r2SCAN meta-GGA gives a 2D sheet of WSSe (remark: doubtful) an E_vac − E_CBM of 4.0 eV.
HSE06 hybrid DFT predicts that a 2D sheet of Zn3CoBr8 (remark: doubtful: the run may have ended in a false, metastable or unconverged electronic or spin state) has an E_vac − E_CBM of 5.3 eV.
MS2 gives a 2D sheet of ordered GaSe0.5S0.5 (ε_biax = +3% in plane) (remark: doubtful) an E_vac − E_CBM of 3.9 eV.
DFT (PBEsol) gives a 2D sheet of ordered GaSe0.75S0.25 (remark: doubtful) an E_vac − E_CBM of 3.9 eV.
optB88-vdW gives a 2D sheet of tungsten diselenide an E_vac − E_CBM of 3.8 eV.
vdW-DF2 gives a 2D sheet of MnNi2Cl6 an E_vac − E_CBM of 5.9 eV.
HSE06@PBE predicts that a 2D sheet of gallium telluride (uniaxial strain εyy = +1%, y in-plane and ⊥ shortest lattice vector) has an E_vac − E_CBM of 3.2 eV.
HSE06 hybrid DFT gives a 2D sheet of molybdenum disulphide (+1.5% uniaxial strain along the shortest lattice vector) an E_vac − E_CBM of 4.3 eV.
r2SCAN meta-GGA predicts that a sheet of MoSSe has an E_vac − E_CBM of 4.2 eV.
DFT (PBE) gives a 2D sheet of ordered WS1.5Se0.5 (remark: doubtful) an E_vac − E_CBM of 3.9 eV.
HSEsol gives a 2D sheet of hafnium disulfide an E_vac − E_CBM of 5.0 eV.
DFT-LDA gives a 2D sheet of ScBiSe2Te (remark: doubtful) an E_vac − E_CBM of 5.0 eV.
HSEsol predicts that a 2D sheet of cadmium fluoride (+3.2% uniaxial strain along the shortest lattice vector) has an E_vac − E_CBM of 4.5 eV.
RPBE gives a 2D sheet of GeSb2Se4 (uniaxial strain εyy = +2%, y in-plane and ⊥ shortest lattice vector) (remark: doubtful) an E_vac − E_CBM of 4.7 eV.
HSE06@PBE predicts that a 2D sheet of ordered SnSe0.25S1.75 (remark: doubtful) has an E_vac − E_CBM of 4.9 eV.
DFT (PBE) gives a 2D sheet of Sb2SeTe2 (ε_biax = +1% in plane) (remark: doubtful) an E_vac − E_CBM of 4.9 eV.